Calculated properties

(100) SrCoSi surface [P4/nmm], t_film = 9.7 Å; mBEEF (remark: doubtful: it includes the strain energy of another functional's geometry); specific surface energy 1.14 J/m2
(11-20) HfZrC surface [P3m1], t_film = 4.9 Å; r2SCAN+SOC (remark: doubtful: it includes the strain energy of another functional's geometry); specific surface energy 2.48 J/m2
(101) rutile SnO2 surface [P42/mnm], t_film = 5.3 Å; hybrid DFT (HSE06); specific surface energy 1.51 J/m2
(100) VMo surface [Pmmn], t_film = 9.2 Å; DFT (PBEsol); specific surface energy 3.38 J/m2
(100) Hf3Si surface [I4/mmm], t_film = 4.1 Å; DFT (LDA) (remark: doubtful: it includes the strain energy of another functional's geometry); specific surface energy 2.01 J/m2
(10-10) Hf3Ti3Ge2Si surface [P-62m], t_film = 6.0 Å; optB88-vdW (remark: doubtful: it includes the strain energy of another functional's geometry); specific surface energy 2.32 J/m2
(10-10) MgCuP surface [P63mc], t_film = 10.2 Å; DFT (r2SCAN) (remark: doubtful: the cells may differ in a second way, such as a distortion that only some of them made, so their differences needn't come from the stated change); specific surface energy 1.04 J/m2
(10-10) Cd6Se5Te surface [P31m], t_film = 13.1 Å; DFT (PBEsol); specific surface energy 0.30 J/m2